| Crystal | Space group | Method | Proportion of oxygen p states at the valence band edge [%] |
|---|---|---|---|
| RbNiSnO4 | P2_1/m, #11 | DFT (r2SCAN) | 62 |